First-principles data

CHGNet 0.3.0 (machine-learned potential) predicts that TaMo(110) (space group I4/mmm) (8.0 Å thick) has a surface energy σ of 2.28 J m-2.
PBEsol predicts that Ta5WTiC7 (space group R3m) has a ΔH_f of -0.61 eV/atom.
PET-OMat-S+D3(BJ) (machine-learned potential) predicts that Na3Cu3P2Se4S4 (space group P1) has a shear modulus (VRH average) of 11.70 GPa, a Young's modulus E in the Hill approximation of 32.01 GPa, a highest phonon frequency at q = 0 for the cell used in the calculation of 514.4 cm-1, an enthalpy of mixing ΔH_mix from the P1 end members Na3Cu3P2S8 and Na3Cu3P2Se8 of 1.721 meV/atom, a ν_VRH of 0.368 and a speed of sound (longitudinal, polycrystalline) of 3.858 km s⁻¹.
r2SCAN+D3(BJ) gives Sc2BiSe (space group R-3m) a near-Fermi-level density of states (DOS, window half-width ≈ 0.2 eV) of 0.512 states/eV per atom and an average v_F of 4.412 10⁵ m/s.
LDA predicts that the (001) surface of IrPt (space group I41/amd) (11.6 Å film) has a near-Fermi-level density of states (DOS, window half-width ≈ 0.2 eV) of 1.383 states/eV per atom.
PBEsol gives the (100) surface of AgBiSF2 (space group Cmcm) (7.6 Å film) an electron affinity (EA) of 3.54 eV.
HSE06 gives Y2Pt6Si (space group C2/m) a computed band gap E_g of 0.00 eV.
LDA gives a film, in (010) orientation, of SrWO4 (~12 Å thick, indexed on the ordered crystal's axes, outermost O replaced by Se) an electron affinity (EA) of 4.69 eV.
r2SCAN gives CsAuTeSe2 (space group C2/c) a lattice parameter a of 6.871 Å, a unit-cell edge length b of 13.52 Å and a c of 7.928 Å.
PBEsol gives Fr2ScAgCl6(110) (space group Fm-3m) (14.7 Å thick) an electron affinity (EA) of 3.40 eV.
r2SCAN predicts that a nanosheet of BiSeBr has a computed largest gap near E_F of 1.908 eV and a computed E_LUMO − E_HOMO of 1.908 eV.
PBEsol gives oxygen substituting for carbon (O(C)) (site 1 of 3) in W4MoC5 (space group P-6m2) (5% O substitution) a near-Fermi-level density of states (DOS, window half-width ≈ 0.4 eV) of 0.133 states/eV per atom.